First-principles data

The (110) surface of MnRuIrGe (space group F-43m) (4.2 Å slab) was studied in PBEsol+SOC, where its density of states N(E) averaged over approximately EF ± 0.2 eV equals 1.141 states/eV per atom, its max. atomic spin moment ms equals 3.592 Bohr magnetons and its largest absolute orbital contribution to an atom's magnetic moment equals 0.102 Bohr magnetons. A 2D sheet of YCuMnTe3 (space group Cmcm) (2 layers thick) was studied in r2SCAN+rVV10, where its density of states N(E) averaged over approximately EF ± 0.2 eV equals 0.059 states/eV per atom, its spin polarisation near the Fermi level equals 19.35 % and its max. atomic spin moment ms equals 4.300 Bohr magnetons. Within r2SCAN+SOC, the (110) surface of RuPdAs (space group F-43m) (12.1 Å slab) is found to have a density of states N(E) averaged over approximately EF ± 0.2 eV of 0.641 states/eV per atom. The (110) surface of Co5Si (space group P4/mmm) (7.3 Å film) was studied in HISS (remark: doubtful: the cells may be in different spin or electronic states, so their differences needn't come from the stated change), where its density of states N(E) averaged over approximately EF ± 0.2 eV equals 0.173 states/eV per atom, its spin polarisation near the Fermi level equals 44.48 % and its max. atomic spin moment ms equals 2.317 Bohr magnetons. The (100) surface of LaZnNiGe2 (space group I-4m2) (8.3 Å slab) was studied in vdW-DF2, where its density of states N(E) averaged over approximately EF ± 0.2 eV equals 0.594 states/eV per atom. Within N12, B2 YbIr (remark: doubtful) is found to have a density of states N(E) averaged over approximately EF ± 0.2 eV of 0.432 states/eV per atom. Within AM05, the (110) surface of HfTi4N5 (space group I4/mmm) (8.6 Å film) is found to have a density of states N(E) averaged over approximately EF ± 0.2 eV of 0.471 states/eV per atom. The (11-20) surface of LaScP2 (space group R-3m) (11.9 Å slab) was studied in HSE03, where its density of states N(E) averaged over approximately EF ± 0.2 eV equals 0.126 states/eV per atom.